{"compound": "adsorbed F2 on clean CoSi2(111) with a Si–Co–Si triple layer as the outermost layer", "system": "coverage 0.91 per nm², reacted: split into 2 × F (on Si), 1 F-F bond opened", "method": "vdW-DF2", "shortest adsorbate–surface F–Si distance [angstrom]": 1.64}